Calculated properties

Formula	Space group	System	Theory	Computed direct band gap [eV]
trigonal B1 In1 N2	P3m1, trigonal	-	HSE	0.869
monoclinic Cd2 Mg2 Se1 Te3	C2, monoclinic	ε$_{biax}$ = -1.5% in the (001) plane	PW91	1.566
ZrSnSi2O8	Pm	-	GGA-PBEsol	1.981
cubic PbZrO3	Pm-3m	started as Pmmm	revPBE	2.414